compound, symmetry, case, functional, remark, result, experiment
La2BiAs, "P4/mmm, #123", -, r²SCAN, -, density of states within about 0.2 eV of the Fermi level 0.055 states/eV per atom, -
B2 MnPd, Pm-3m, -1.2% biaxial strain in the (001) plane, r²SCAN, not the ground state, "density of states within about 0.2 eV of the Fermi level 0.451 states/eV per atom; mean Fermi velocity 5.757 10⁵ m/s; spin polarisation near the Fermi level -37.98 %; largest spin moment on one atom 4.257 μB; orbital moment of the most magnetic element 0.000 μB; mean in-plane stress, positive in tension 1.598 GPa", "unstrained MnPd (P4/mmm): ordered moment = 4.4 μB (for Mn, neutron diffraction)"
B20 manganese silicide, -, +1% biaxial strain in the (110) plane, GGA-PBEsol, -, "density of states within about 0.2 eV of the Fermi level 0.678 states/eV per atom; spin polarisation near the Fermi level -39.36 %; largest spin moment on one atom 0.981 μB; energy relative to the unstrained cell 3.045 meV/atom; mean in-plane stress, positive in tension 4.534 GPa", "unstrained MnSi (cubic B20, P213): ordered moment = 0.4 μB (for Mn, helimagnetic ordered state)"
FeRhPtAu5, "Pmm2, #25", -, r²SCAN+rVV10, -, density of states within about 0.2 eV of the Fermi level 0.494 states/eV per atom; spin polarisation near the Fermi level -34.22 %; largest spin moment on one atom 3.441 μB, -